First-principles data

formula  space group  case  method  WF [eV]  lab value
(1 1 2) orthorhombic B2 Co1 W2 surface  Immm  outermost layer B, subsurface W  DFT (r2SCAN)  4.97  -
Ho2SbO2  I4/mmm  (001) surface, ending in Sb over Ho  DFT (r2SCAN)  5.31  -
(2 1 1) cubic Hg4 Ni1 surface  Im$\bar{3}$m  outermost layer 2 Hg, subsurface NiHg$_{2}$  DFT (r2SCAN)  4.14  -
(10$\bar{1}$1) rhombohedral Mg1 Y3 Zn4 surface  R$\bar{3}$m  outermost layer half a plane of Mg, subsurface Zn  DFT (r2SCAN)  3.51  -
(0 1 1) orthorhombic Pd1 Pt1 Sr1 surface  Imma  outermost layer Pd, subsurface Sr  DFT (r2SCAN)  2.95  -
(1 1 0) Heusler ScNi$_{2}$In surface  -  outermost layer ScNi$_{2}$In, subsurface ScNi$_{2}$In  DFT (r2SCAN)  4.01  -
(0 0 1) orthorhombic Ca1 Co2 Ga3 surface  Cmcm  outermost layer 2 Co, subsurface CaGa$_{3}$  DFT (r2SCAN)  3.65  -
RhSn2  Cmce  (001) surface, ending in 2 Sn over Sn  DFT (r2SCAN)  4.46  -
Sr3MnN4  P1  (100) surface, ending in Sr over 2 N  DFT (r2SCAN)  2.27  -
(1 0 0) tetragonal Bi1 Nb1 Ti2 surface  P4/mmm  outermost layer half a plane of NbBi, subsurface 2 Ti  DFT (r2SCAN)  4.00  -
(1 0 1) tetragonal As1 Nb1 surface  I4$_{1}$md  outermost layer half a plane of As, subsurface Nb  DFT (r2SCAN)  4.30  -
(10$\bar{1}$0) hexagonal Pt3 Zr5 surface  P6$_{3}$/mcm  outermost layer ZrPt, subsurface Zr  DFT (r2SCAN)  3.74  -
(0 0 1) orthorhombic As2 Se1 Te1 Zr2 surface  Imm2  outermost layer Te, subsurface Zr  DFT (r2SCAN)  5.77  -
ThSi2-type YSi2  I41/amd  (103) surface, ending in Si over YSi  DFT (r2SCAN)  4.30  YSi2 (phase not stated): work function 3.48 eV (thermionic emission)
(1 0 2) triclinic Ni1 P2 Si3 surface  P1  outermost layer 3 Si, subsurface Si  DFT (r2SCAN)  4.67  -
(0 0 1) tetragonal Ca2 Cu6 P5 surface  I4/mmm  outermost layer half a plane of Ca, subsurface P  DFT (r2SCAN)  2.59  -